compound & system & functional & remark & result \\
\hline
SiBrCl on Si-terminated h-MoSi₂(10-11) & - & rev-vdW-DF2 & some starts fell apart, so it may be short-lived & q_ads (Bader) -0.18 e; adsorbate-induced work function change, one adsorbate per 1.07 nm² 0.23 eV; upper end of the adsorbate's harmonic vibrational spectrum 500 cm⁻¹ \\
OH adsorbed on CoAl(110) exposing both Al and Co atoms & - & rev-vdW-DF2 & - & q_ads (Bader) -0.75 e; adsorbate-induced work function change, one adsorbate per 0.91 nm² -0.51 eV; upper end of the adsorbate's harmonic vibrational spectrum 3675 cm⁻¹ \\
Ni(CH₃C(O)CHC(CH₂)O)/Ni(111) & - & rev-vdW-DF2 & - & q_ads (Bader) -0.30 e; adsorbate-induced work function change, one adsorbate per 0.85 nm² -0.89 eV; upper end of the adsorbate's harmonic vibrational spectrum 3065 cm⁻¹ \\
Ta(NMe2)5 adsorbed on Ru(0001), with a full layer of H in fcc hollows & coverage 0.99 per nm², intact & r2SCAN+rVV10 & at best metastable, as a reacted form is lower in r2SCAN+rVV10 & adsorbate net charge from Bader analysis 0.10 e; work function change upon adsorption -0.99 eV \\
CHCC adsorbed on Sc/Si-terminated ScSi(010) (axes c < a < b) & - & rev-vdW-DF2 & the program warned about an electronic state & q_ads (Bader) -1.96 e; adsorbate-induced work function change, one adsorbate per 1.16 nm² 0.24 eV; upper end of the adsorbate's harmonic vibrational spectrum 3153 cm⁻¹ \\
Ni(Me-amd) adsorbed on Al/Ni-terminated NiAl(110) & Me-amd: N,N'-dimethylacetamidinate & rev-vdW-DF2 & - & q_ads (Bader) -1.01 e; adsorbate-induced work function change, one adsorbate per 0.94 nm² -1.39 eV; upper end of the adsorbate's harmonic vibrational spectrum 3064 cm⁻¹ \\
RuO₄ over Mo(110) half covered by a (2×1) O adlayer in threefold hollows & coverage 0.89 per nm², intact & r2SCAN+rVV10 & partly dissociated, with a bond stretched by over 18%; at best metastable, as a reacted form is lower in r2SCAN+rVV10; a bond of the surface opens & adsorbate net charge from Bader analysis -2.32 e; work function change upon adsorption 0.13 eV \\
NH2 adsorbed on α-quartz SiO2(0001) with 9.7 geminal silanols per nm² & coverage 0.70 per nm², intact & r2SCAN+rVV10 & - & adsorbate net charge from Bader analysis 0.04 e; ΔE_vac on adsorption -0.39 eV; unsigned net spin moment of the adsorbate by Hirshfeld population analysis 0.94 μB \\
acetylacetone (enol) adsorbed on bare θ-TaN(0001), ending in Ta & coverage 1.12 per nm², intact & r2SCAN+rVV10 & the surface is metastable, as it has a lower form & adsorbate net charge from Bader analysis -1.84 e; work function change upon adsorption -1.54 eV \\
TiNF3 adsorbed on N/Ti-terminated TiN(100) & - & rev-vdW-DF2 & - & q_ads (Bader) -1.39 e; adsorbate-induced work function change, one adsorbate per 1.07 nm² 0.99 eV; upper end of the adsorbate's harmonic vibrational spectrum 776 cm⁻¹ \\
HfCl₄ adsorbed on CH₃-terminated Si(111), with one CH₃ on each top Si atom & coverage 0.87 per nm², intact & r2SCAN+rVV10 & - & adsorbate net charge from Bader analysis 0.00 e; ΔE_vac on adsorption 0.10 eV \\
clean Rh(111) surface with adsorbed methanol & coverage 1.01 per nm², intact & r2SCAN+rVV10 & - & adsorbate net charge from Bader analysis 0.05 e; work function change upon adsorption -0.80 eV \\